Computed values

amorphous In-Ga-Zn oxide (In:Ga:Zn = 10:1:1), O atom (of a hydroxyl; neighbours In at 2.29 Å (which has 6 O), In at 2.34 Å (6 O), In at 2.43 Å (6 O); H at 0.974 Å; 0.97 Å from the defect) at interstitial H (charge +1; as a hydroxyl; nearest metals In at 2.6 Å, In at 2.7 Å, In at 2.7 Å, Ga at 2.9 Å and In at 3.0 Å), 1 eV broadening, energy scale calibrated to ZnO's measured peak
functional: LAK with a full core hole on r2SCAN geometries
remark: such values missed their lab check; a learned potential made the glass
oxygen K-edge XAS onset (0.25 Mb cross-section threshold): 533.37 eV
E_centroid (O K-edge XAS, 528–548 eV): 538.91 eV
photon energy at the only peak of the oxygen K-edge X-ray absorption spectrum: 535.7 eV

amorphous multicomponent oxide with In, Ga and Zn cations in a mole ratio of 1:3:2, O atom (neighbours Ga at 1.80 Å (which has 4 O), Zn at 1.96 Å (4 O), Zn at 2.00 Å (4 O)), defect-free, quenched sample 4, 1 eV broadening, energy scale calibrated to ZnO's measured peak
functional: r2SCAN with half a core hole
remark: such values missed their lab check; a learned potential made the glass
oxygen K-edge XAS onset (0.25 Mb cross-section threshold): 532.11 eV
E_centroid (O K-edge XAS, 528–548 eV): 538.92 eV
photon energy of the 1st of 2 absorption maxima at the oxygen K edge: 536.5 eV
photon energy of O K-edge absorption peak 2 of 2: 541.8 eV

amorphous In-Ga oxide (In:Ga = 3:1), O atom (of a hydroxyl; neighbours In at 2.18 Å (which has 6 O), In at 2.21 Å (5 O), In at 2.24 Å (6 O); H at 0.988 Å; 0.99 Å from the defect) at interstitial H (charge +1; as a hydroxyl; nearest metals In at 2.5 Å, In at 2.6 Å, In at 2.8 Å, In at 2.9 Å and In at 2.9 Å), 1 eV broadening, energy scale calibrated to ZnO's measured peak
functional: LAK with a full core hole on r2SCAN geometries
remark: such values missed their lab check; a learned potential made the glass
oxygen K-edge XAS onset (0.25 Mb cross-section threshold): 533.61 eV
E_centroid (O K-edge XAS, 528–548 eV): 539.42 eV
photon energy of the 1st of 2 absorption maxima at the oxygen K edge: 535.7 eV
photon energy of O K-edge absorption peak 2 of 2: 539.6 eV

amorphous multicomponent oxide with In, Ga and Zn cations in a mole ratio of 3:1:2, O atom (neighbours Ga at 1.85 Å (which has 4 O), In at 2.11 Å (5 O), In at 2.13 Å (6 O)), defect-free, quenched sample 4, 1 eV broadening, energy scale calibrated to ZnO's measured peak
functional: r2SCAN with half a core hole
remark: such values missed their lab check; a learned potential made the glass
oxygen K-edge XAS onset (0.25 Mb cross-section threshold): 531.73 eV
E_centroid (O K-edge XAS, 528–548 eV): 538.68 eV
photon energy of the 1st of 2 absorption maxima at the oxygen K edge: 534.1 eV
photon energy of O K-edge absorption peak 2 of 2: 537.6 eV

amorphous multicomponent oxide with In, Ga and Zn cations in a mole ratio of 1:2:1, O atom (neighbours Ga at 1.82 Å (which has 4 O), Zn at 2.01 Å (5 O), In at 2.10 Å (6 O)), defect-free, quenched sample 3, 1 eV broadening, energy scale calibrated to ZnO's measured peak
functional: LAK with a full core hole on r2SCAN geometries
remark: such values missed their lab check; a learned potential made the glass
oxygen K-edge XAS onset (0.25 Mb cross-section threshold): 531.89 eV
E_centroid (O K-edge XAS, 528–548 eV): 538.58 eV
photon energy of the 1st of 3 absorption maxima at the oxygen K edge: 533.3 eV
photon energy of O K-edge absorption peak 2 of 3: 536.0 eV
O K-edge absorption peak energy (3rd of 3 peaks): 538.2 eV

In2O3 (amorphous), O atom (neighbours In at 2.07 Å (which has 5 O), In at 2.08 Å (6 O), In at 2.14 Å (6 O)), defect-free, quenched sample 2, 1 eV broadening, energy scale calibrated to ZnO's measured peak
functional: r2SCAN with a full core hole
remark: such values missed their lab check; a learned potential made the glass
oxygen K-edge XAS onset (0.25 Mb cross-section threshold): 531.44 eV
E_centroid (O K-edge XAS, 528–548 eV): 538.09 eV
photon energy of the 1st of 2 absorption maxima at the oxygen K edge: 533.9 eV
photon energy of O K-edge absorption peak 2 of 2: 538.1 eV

amorphous multicomponent oxide with In, Ga and Zn cations in a mole ratio of 4:2:3, O atom (neighbours Ga at 1.78 Å (which has 4 O), In at 2.05 Å (5 O)), defect-free, quenched sample 4, 1 eV broadening, energy scale calibrated to ZnO's measured peak
functional: LAK with a full core hole on r2SCAN geometries
remark: such values missed their lab check; a learned potential made the glass
oxygen K-edge XAS onset (0.25 Mb cross-section threshold): 530.96 eV
E_centroid (O K-edge XAS, 528–548 eV): 538.22 eV
photon energy of the 1st of 4 absorption maxima at the oxygen K edge: 533.6 eV
photon energy of O K-edge absorption peak 2 of 4: 536.9 eV
O K-edge absorption peak energy (3rd of 4 peaks): 540.9 eV
O K-edge XAS peak position (4th of 4 peaks): 545.0 eV

amorphous In-Ga-Zn oxide (In:Ga:Zn = 4:1:1), O atom (neighbours Ga at 1.88 Å (which has 4 O), In at 2.10 Å (5 O), In at 2.11 Å (4 O); 2.62 Å from the defect) at an O vacancy (charge 0; the missing O was bonded to 4 In; nearest metals In at 1.7 Å, In at 1.9 Å, In at 2.4 Å, In at 2.7 Å and In at 3.5 Å), 1 eV broadening, energy scale calibrated to ZnO's measured peak
functional: r2SCAN with half a core hole
remark: such values missed their lab check; a learned potential made the glass
oxygen K-edge XAS onset (0.25 Mb cross-section threshold): 531.67 eV
E_centroid (O K-edge XAS, 528–548 eV): 538.42 eV
photon energy of the 1st of 2 absorption maxima at the oxygen K edge: 535.8 eV
photon energy of O K-edge absorption peak 2 of 2: 545.1 eV